DFT results

L12 TiPt3, Sc_Pt center, 8.33% Sc substitution by DFT (r2SCAN) (remark: doubtful) → DOS near EF (about ±0.4 eV) 0.793 states/eV per atom
TiNb3 (P4/mmm), Sc substituting for Nb (next to 4 Nb and 4 Ti), 16.7% Sc by DFT (LDA) → DOS near EF (about ±0.4 eV) 1.555 states/eV per atom
bcc Na by WC → DOS near EF (about ±0.4 eV) 0.434 states/eV per atom, G_Hill 3.72 GPa, aggregate Young's modulus Y (VRH) 9.79 GPa, elastic stiffness c11 10.32 GPa, elastic stiffness c12 8.23 GPa, elastic stiffness c44 8.04 GPa; vs measured: shear modulus 2.53 GPa (bcc, 298 K), Young's modulus 6.8 GPa (bcc), C11 7.3 GPa (cubic, single crystal, 298 K, adiabatic), C12 6.1 GPa (bcc, single crystal, 298 K), C44 4.2 GPa (300 K)
Ba2Al (I4/mmm), Hg_Al center, 1 in every 9 substituted by DFT (r2SCAN) → DOS near EF (about ±0.4 eV) 0.837 states/eV per atom
hexagonal NbB2, Fe_Nb center, 1 in every 8 substituted by LDA+SOC → DOS near EF (about ±0.4 eV) 0.384 states/eV per atom, total magnetization of the cell 2.17 μB, highest spin magnetic moment among all atomic sites 2.029 μB, largest magnitude of the atomic orbital moment μL 0.045 μB
LaCu2O4 (I41/a) by r2SCAN+D4 → DOS near EF (about ±0.4 eV) 0.215 states/eV per atom, spin polarization near the Fermi level 79.76 %, highest spin magnetic moment among all atomic sites 0.343 μB
BaCaNi2Si2 (P4mm), K_Ba center, 1 in every 4 substituted by DFT (r2SCAN) → DOS near EF (about ±0.4 eV) 0.664 states/eV per atom
Fe3Pd5 (Cmmm) by DFT-PBEsol → DOS near EF (about ±0.4 eV) 0.864 states/eV per atom, spin polarization near the Fermi level -58.59 %, highest spin magnetic moment among all atomic sites 3.055 μB, magnetocrystalline anisotropy energy (MAE, easy axis positive) 0.026 meV/atom, magneto-crystalline anisotropy energy (MAE) per volume (positive values favour an easy axis) 0.305 MJ/m³, M_orb for the most magnetic atomic species 0.059 μB